DFT results

## Hg1 Mg3 O6 Zn2 (100) [C2, #5], slab thickness = 9.8 Å
r2SCAN+SOC results
remark: doubtful: it includes the strain energy of another functional's geometry
surface energy: 1.2 J/m²

## Ir1 Ni3 Si4 [Pm, #6]
r2SCAN results
density of states within about 0.4 eV of the Fermi level: 0.272 states/eV per atom